First-principles data

With rev-vdW-DF2, we obtain for MoI3 adsorbed on Si-terminated Mo3Si(110) a shortest Mo–Si bond length between adsorbate and surface of 2.43 Å, a shortest bond from adsorbate Mo to surface Mo of 2.67 Å, a shortest I–Si bond length between adsorbate and surface of 2.87 Å, a shortest I–Mo bond length between adsorbate and surface of 2.92 Å and a maximum Mo-I bond length within the adsorbate of 3.05 Å.

Calculations on MoO(OH)Cl2 on Si-terminated Mo5Si3(110) with rev-vdW-DF2 (remark: a bond is so stretched that an adsorbate may be little more than its pieces; some starts fell apart, so it may be short-lived) yield a shortest Mo–Si bond length between adsorbate and surface of 2.45 Å, a shortest bond from adsorbate Mo to surface Mo of 2.87 Å, a shortest Cl–Mo bond length between adsorbate and surface of 2.49 Å, a shortest O–Si bond length between adsorbate and surface of 1.75 Å, a shortest O–Mo bond length between adsorbate and surface of 1.99 Å and a d_Mo–Cl of the adsorbed species of 2.33 Å.

With rev-vdW-DF2, we obtain for MoO on the Mo/Si-terminated (110) surface of tetragonal MoSi2 a shortest Mo–Si bond length between adsorbate and surface of 2.34 Å, a shortest bond from adsorbate Mo to surface Mo of 2.86 Å, a shortest O–Mo bond length between adsorbate and surface of 2.06 Å and a d_Mo–O of the adsorbed species of 1.82 Å.

With rev-vdW-DF2, we obtain for Mo((CH3)3CN)2(N(CH3)2)2 adsorbed on Mo(110) precovered with 14.3 Si per nm² (1.75 nm² cell) (remark: an adsorbed state may be short-lived) a shortest Mo–Si bond length between adsorbate and surface of 2.81 Å, a shortest N–Si bond length between adsorbate and surface of 1.92 Å, an intramolecular C–C bond length of the adsorbed species of 1.54 Å, a maximum Mo-N bond length within the adsorbate of 2.32 Å and a maximum C-N bond length within the adsorbate of 1.49 Å.